Task: estimate the DFT-PBEsol result for the S-phase MgCuAl₂ (0 0 1) surface (14.1 Å thick film).
Answer: density of states within about 0.2 eV of the Fermi energy 0.376 states/eV per atom

Task: estimate the PBE0 result for a neutral Ca vacancy in Ca₂Pt₃O₈ (space group No. 166) (supercell size: 26 atoms) (remark: doubtful).
Answer: total spin moment per cell 2 μ_B

Q: What does DFT-PBEsol give for TlSe-type TlInTe₂?
A: The calculated minimum vertical band gap is 0.396 eV.

Task: estimate the DFT-r2SCAN result for the (11-20) surface of NbTiN2 (space group P3m1) (8.0 Å film).
Answer: density of states within about 0.2 eV of the Fermi energy 0.489 states/eV per atom